{"compound": "GaSb", "space_group": "F-43m", "system": "recoiling Ga atom, bonded to 4 Sb, 144-atom cell at 0 K, kicked along [-1 1 0.2], 43° from pointing at a bonded neighbour, on a line that passes 0.6 Å from the Ga atom 4.3 Å ahead", "method": "r²SCAN molecular dynamics", "remark": "not checked against measurements; from the kinematics of one head-on collision with a free atom", "threshold H ion energy for any lasting displacement damage [eV]": 129, "threshold He ion energy for any lasting displacement damage [eV]": 35.3, "threshold B ion energy for any lasting displacement damage [eV]": 15.6, "threshold F ion energy for any lasting displacement damage [eV]": 10.8, "threshold Ar ion energy for any lasting displacement damage [eV]": 7.82, "threshold As ion energy for any lasting displacement damage [eV]": 7.25}